HISS gives nitrogen incorporated in place of oxygen in a low-density amorphous InGaZnO4 network (mass density 5.24 g/cm³) (at an O site originally bonded to Zn at 2.00 Å, In at 2.04 Å, In at 2.05 Å) (remark: a learned potential made the glass; not checked against measurements, and a related check on crystals missed; a single hole may be bound too weakly; one site in one model) a transition level below conduction band (+1/0) of 0.84 eV, a transition level below conduction band (0/-1) of 1.05 eV, a transition level above valence band (+1/0) of 2.45 eV and a transition level above valence band (0/-1) of 2.24 eV.